CsIn2 (Imma)
functional: HSE
formation energy: -0.10 eV/atom

Ag₄ICl₃ (#221)
functional: PET-OMAD-S (machine-learned potential)
remark: doubtful: the cell and its end members may not have kept one structure
energy of mixing from AgCl and AgI in the Fm-3m structure: 20.46 meV/atom